Crystal, Space group, Case, Functional, Remark, E_form [eV]
Sc3InGa2N6, Amm2, "neutral In-on-Sc antisite (site 3 of 3), 24-atom cell, from the pure elements", MACE-MPA-0 (machine-learned potential), -, 4.32
Ta3NbW2C3, P3m1, "neutral tungsten-site vacancy (site 1 of 2), 36-site supercell, all Δμ = 0 relative to the elemental phases", PET-OMAD-S (machine-learned potential), -, 2.42
Mg6GaO8, Fm-3m, "neutral interstitial magnesium, 30-site supercell, all Δμ = 0 relative to the elemental phases", r2SCAN-L, doubtful: it includes the strain energy of another functional's geometry, -7.99
Mg3Y3IrZn2, P31m, "neutral antisite zinc on the yttrium sublattice, 27-site supercell, all Δμ = 0 relative to the elemental phases", r²SCAN, -, 1.45
Hf4ZrS8Te2, -, "neutral antisite zirconium on the hafnium sublattice (5-fold site) in a sheet, 30-site supercell, all Δμ = 0 relative to the elemental phases", MS0, doubtful: it includes the strain energy of another functional's geometry, -0.13
ScSi2TaO8, I-4, "neutral oxygen-site vacancy (site 1 of 2), 48-site supercell, all Δμ = 0 relative to the elemental phases", PBEsol, -, 5.61
Ag3NbSe2Te2, Cmm2, "neutral Nb-on-Te antisite, 32-atom cell, from the pure elements", r2SCAN+D3(BJ), doubtful: it includes the strain energy of another functional's geometry, 5.44
WNi2, Immm, "neutral nickel-site vacancy, 27-atom supercell, Ni-rich conditions", PBEsol, -, 2.43
BaIrZnIn, R3m, "neutral interstitial barium, 32-site supercell, all Δμ = 0 relative to the elemental phases", optB88-vdW, doubtful: it includes the strain energy of another functional's geometry, 1.67
Fr2NiCl6, Fm-3m, "neutral antisite chlorine on the nickel sublattice, 36-site supercell, all Δμ = 0 relative to the elemental phases", PBEsol, -, 4.59
V3CoGaSe8, R3m, "neutral antisite gallium on the selenium sublattice (next to 1 Co, 1 Ga and 2 V), 26-site supercell, all Δμ = 0 relative to the elemental phases", r²SCAN, doubtful, 2.04
Al3B2P3As2, R3m, "neutral As-on-Al antisite (next to 3 As and 1 P), 70-atom cell, from the pure elements", PBEsol, -, 1.93
Zr3Co2Zn, P4/mmm, "neutral antisite cobalt on the zirconium sublattice (next to 8 Co and 6 Zr), 24-site supercell, all Δμ = 0 relative to the elemental phases", PBEsol, -, 1.50
KTiPSe5, P-1, "neutral interstitial potassium, 32-site supercell, all Δμ = 0 relative to the elemental phases", WC, doubtful: it includes the strain energy of another functional's geometry, -1.84
HfGe3Si2N8, R3m, "neutral silicon-site vacancy (6-fold site), 28-site supercell, all Δμ = 0 relative to the elemental phases", LDA, doubtful: it includes the strain energy of another functional's geometry, 10.36
Hf3Zr3Ti2N8, Cm, "neutral interstitial nitrogen, 48-site supercell, all Δμ = 0 relative to the elemental phases", r²SCAN, -, 2.82
Rh2Pt3, I4/mmm, "neutral antisite platinum on the rhodium sublattice, 45-atom supercell, Rh-rich conditions", r2SCAN+SOC, -, 0.10
SnGeSi6, P3m1, "neutral O interstitial, 32-atom cell, from the pure elements", SevenNet-0 (machine-learned potential), -, -2.46
ZrIn2Ga, P4/mmm, "neutral gallium-site vacancy, 32-site supercell, all Δμ = 0 relative to the elemental phases", HSE06, doubtful: it includes the strain energy of another functional's geometry, 0.83
La4Cu3S4O4, Fmm2, "neutral oxygen-site vacancy (site 1 of 2), 30-site supercell, all Δμ = 0 relative to the elemental phases", HSE06, doubtful: it includes the strain energy of another functional's geometry, 2.19
Sc4SnC2Se, P-6m2, "neutral scandium-site vacancy (site 2 of 2), 32-site supercell, all Δμ = 0 relative to the elemental phases", PBEsol, -, 5.75
Fe3Co2Ga3, R3m, "neutral antisite cobalt on the gallium sublattice (site 3 of 3), 48-site supercell, all Δμ = 0 relative to the elemental phases", PET-OMat-S (machine-learned potential), -, 0.61
Zr3TiN4, Cmmm, "neutral nitrogen-site vacancy (next to 2 Ti and 4 Zr), 32-site supercell, all Δμ = 0 relative to the elemental phases", PET-OMat-S (machine-learned potential), -, 2.97
TiVSi4, C2/m, "neutral vanadium-site vacancy, 36-site supercell, all Δμ = 0 relative to the elemental phases", mBEEF, doubtful: it includes the strain energy of another functional's geometry, 1.47